DFT results

At the r²SCAN+rVV10 level, UNSe (#129) shows a crystallographic density D_x of 10.72 g/cm3, an energy above the lowest-energy combination of other phases of -109 meV per atom, a cohesive energy per atom of 6.18 eV atom⁻¹ and an electronic density of states at the Fermi level N(E_F) of 0.55 per eV per atom.
According to r²SCAN+rVV10, Na2TlAu3Te3 (#167) (without spin polarization) has a crystallographic density D_x of 8.31 g/cm3, a cohesive energy per atom of 3.05 eV atom⁻¹ and an electronic density of states at the Fermi level N(E_F) of 0.027 per eV per atom.
According to DFT (PBE), Y3Mg2Ga3 (#193) has a crystallographic density D_x of 4.55 g/cm3, an energy above the lowest-energy combination of other phases of 134 meV per atom, a cohesive energy per atom of 3.35 eV atom⁻¹ and an electronic density of states at the Fermi level N(E_F) of 0.99 per eV per atom.
According to r2SCAN meta-GGA, UCoSi2 (#63) (without spin polarization) has a crystallographic density D_x of 9.54 g/cm3, a cohesive energy per atom of 5.33 eV atom⁻¹ and an electronic density of states at the Fermi level N(E_F) of 1.319 per eV per atom.
At the r2SCAN meta-GGA level, thorium nitride fluoride (#129) shows a crystallographic density D_x of 8.97 g/cm3, an energy above the lowest-energy combination of other phases of 131 meV per atom and a cohesive energy per atom of 6.85 eV atom⁻¹.
At the r²SCAN+U level, Cr2VF6 (#14) shows a crystallographic density D_x of 3.91 g/cm3 and an energy above the lowest-energy combination of other phases of 31 meV per atom.
According to r2SCAN meta-GGA, EuNi2As2 (I4/mmm) has a crystallographic density D_x of 8.26 g/cm3, an energy above the lowest-energy combination of other phases of -22 meV per atom, a cohesive energy per atom of 4.24 eV atom⁻¹ and an electronic density of states at the Fermi level N(E_F) of 0.58 per eV per atom.
At the r2SCAN meta-GGA level, ReFeB (#62) shows a crystallographic density D_x of 13.57 g/cm3, an energy above the lowest-energy combination of other phases of 55 meV per atom, a cohesive energy per atom of 6.34 eV atom⁻¹ and an electronic density of states at the Fermi level N(E_F) of 0.44 per eV per atom.
At the r2SCAN meta-GGA level, Ca2Pt9B5 (#187) shows a crystallographic density D_x of 12.88 g/cm3, a cohesive energy per atom of 5.95 eV atom⁻¹ and an electronic density of states at the Fermi level N(E_F) of 0.355 per eV per atom.
At the r²SCAN+U level, RuMoF6 (#225) shows a crystallographic density D_x of 3.91 g/cm3 and an energy above the lowest-energy combination of other phases of 89 meV per atom.
According to r²SCAN+U, Ag2CoCl6 (#2) has a crystallographic density D_x of 3.71 g/cm3 and an energy above the lowest-energy combination of other phases of 20 meV per atom.
At the DFT (PBE) level, Tl3GaCl5 (#147) shows a crystallographic density D_x of 4.64 g/cm3, an energy above the lowest-energy combination of other phases of 15 meV per atom and a cohesive energy per atom of 2.82 eV atom⁻¹.
At the r2SCAN meta-GGA level, cubic lanthanum aluminum oxide (#221) shows a crystallographic density D_x of 6.54 g/cm3 and a cohesive energy per atom of 6.82 eV atom⁻¹. When LaAlO3 (rhombohedral perovskite, R-3c) is measured, the density is 6.51 g/cm³.
At the DFT (PBE) level, CaZr2Zn6 (P6/mmm) shows a crystallographic density D_x of 5.99 g/cm3, an energy above the lowest-energy combination of other phases of -23 meV per atom, a cohesive energy per atom of 2.65 eV atom⁻¹ and an electronic density of states at the Fermi level N(E_F) of 0.40 per eV per atom.
At the DFT (PBE) level, Na2HF (#62) shows a crystallographic density D_x of 1.70 g/cm3 and a cohesive energy per atom of 2.82 eV atom⁻¹.
At the r2SCAN meta-GGA level, Ba3Ag3Sb2As (#155) shows a crystallographic density D_x of 6.33 g/cm3, an energy above the lowest-energy combination of other phases of 37 meV per atom and a cohesive energy per atom of 3.42 eV atom⁻¹.
At the DFT (PBE) level, Cs4PbMnTe4 (#82) shows a crystallographic density D_x of 4.64 g/cm3, an energy above the lowest-energy combination of other phases of 50 meV per atom and a cohesive energy per atom of 2.69 eV atom⁻¹.
According to r²SCAN+rVV10, CsNaSnSe3 (#63) has a crystallographic density D_x of 4.38 g/cm3, an energy above the lowest-energy combination of other phases of 31 meV per atom and a cohesive energy per atom of 3.25 eV atom⁻¹.
At the r²SCAN+U level, 2H-strontium cobaltate shows a crystallographic density D_x of 5.43 g/cm3. Experimentally, SrCoO3 (perovskite, Pm-3m) has a density of 5.605 g/cm³ (from unit-cell volume).
According to r²SCAN+rVV10, ScSn2F7 (#63) has a crystallographic density D_x of 3.87 g/cm3, an energy above the lowest-energy combination of other phases of 66 meV per atom and a cohesive energy per atom of 4.84 eV atom⁻¹.
According to r2SCAN meta-GGA, Cu4FeGe2S7 (C2) has a crystallographic density D_x of 4.40 g/cm3, an energy above the lowest-energy combination of other phases of 0 meV per atom and a cohesive energy per atom of 3.93 eV atom⁻¹. When it is measured, the density is 4.35 g/cm³ (monoclinic, X-ray density).
According to r2SCAN meta-GGA, LiAc2TaO6 (#148) has a crystallographic density D_x of 9.22 g/cm3, an energy above the lowest-energy combination of other phases of -23 meV per atom and a cohesive energy per atom of 6.75 eV atom⁻¹.
According to DFT (PBEsol), AgCa2YSe4 (#139) has a crystallographic density D_x of 5.08 g/cm3.
According to DFT (PBE), RbScSe2 (R-3m) has a crystallographic density D_x of 4.27 g/cm3, an energy above the lowest-energy combination of other phases of -81 meV per atom and a cohesive energy per atom of 4.13 eV atom⁻¹.
According to r2SCAN meta-GGA, HfFeSb (#62) has a crystallographic density D_x of 10.90 g/cm3, an energy above the lowest-energy combination of other phases of 118 meV per atom, a cohesive energy per atom of 4.82 eV atom⁻¹ and an electronic density of states at the Fermi level N(E_F) of 0.22 per eV per atom.
At the r2SCAN meta-GGA level, KTl (#194) shows a crystallographic density D_x of 5.17 g/cm3, an energy above the lowest-energy combination of other phases of 35 meV per atom, a cohesive energy per atom of 1.62 eV atom⁻¹ and an electronic density of states at the Fermi level N(E_F) of 0.15 per eV per atom.
At the DFT (PBE) level, ErHTe (P63/mmc) shows a crystallographic density D_x of 8.55 g/cm3 and an energy above the lowest-energy combination of other phases of 42 meV per atom.
At the r2SCAN meta-GGA level, CsLuO2 (R-3m) shows a crystallographic density D_x of 7.92 g/cm3 and an energy above the lowest-energy combination of other phases of -7 meV per atom. In the lab, CsLuO2 (phase not stated) shows a density of 7.8 g/cm³.
At the DFT (PBE) level, Ta5W3PdSe (#129) shows a crystallographic density D_x of 15.28 g/cm3, an energy above the lowest-energy combination of other phases of 1 meV per atom, a cohesive energy per atom of 7.46 eV atom⁻¹ and an electronic density of states at the Fermi level N(E_F) of 0.49 per eV per atom.
According to r²SCAN+U, Ba3MnO4 (#71) has a crystallographic density D_x of 5.26 g/cm3.
At the vdW-DF-cx level, Pb2TeBr2 (#166) shows a crystallographic density D_x of 6.71 g/cm3.
According to r2SCAN meta-GGA, Pd2ZnAl2 (#164) has a crystallographic density D_x of 6.96 g/cm3, an energy above the lowest-energy combination of other phases of 78 meV per atom, a cohesive energy per atom of 4.04 eV atom⁻¹ and an electronic density of states at the Fermi level N(E_F) of 0.32 per eV per atom.